According to DFT (PBEsol), the band of the Ti-Cl stretch of Cl bonded to Ti (one mode per cell) at the reacting site before the step TiCl3* → TiCl2* + Cl* (earlier: TiCl4 dissociates at its bond to Cl) on uncovered (111) face of rhodium (slab model with a cell area of 1.0 nm²) has a d_avg of the bonds involved in the stretching mode of 2.204 angstrom.

According to RPBE//rev-vdW-DF2, the reaction SiHCl3* → SiHCl2* + Cl* on Si-terminated tetragonal MoSi2(112) precovered with 2.4 (CH3)3CN per nm² (1.65 nm² cell) (remark: the layer rearranges into a higher form than its reference, and a lower one may exist; the barrier may be too low, as DFT didn't follow the whole path) has an Ea of the reverse step, with the products adsorbed apart as the reference of 2.37 eV.

According to r2SCAN meta-GGA, H_O-doped Zn2SnO4 (P4122) at 3.12% site fraction, 1.5×10²¹ H/cm³ (supercell with periodic neutral dopants, first shell 3 Zn and 1 Sn, lattice vectors of the undoped host (r2SCAN), local symmetry 1, scalar-relativistic (no SOC)) (remark: not checked against measurements) has a shift of the valence band maximum on doping, referenced to the host atomic cores of -0.042 eV, a spectral weight PKm(k) of the valence band edge state of 88 %, a H contribution to the valence band maximum of 0.0 %, a ΔEC on doping (host-core aligned) of 0.243 eV, a spectral weight retained by the conduction band edge of 92 % and a H character at the bottom of the conduction band of 3.0 %.

According to optB88-vdW//rev-vdW-DF2, the surface reaction CHNH2* → CNH2* + H* over θ-CuAl2(101) (Al/Cu termination) (remark: not checked against measurements) has an energy of reaction with all species adsorbed separately of 0.43 eV.